DFT results

[r²SCAN] Si on Ti's site in a stack of monoclinic HfO2(010) between TiN(001) electrodes with 7.5 more O per nm², in the electrode's outer plane at interface 1, at a site bonded to 5 N + 1 O, 9.4×10¹³ per cm² (remark: one site in one model; another form of the defect shifts it differently; only its sign was checked against measurements): electron Schottky barrier shift (positive if the effective work function rises) = -0.05 eV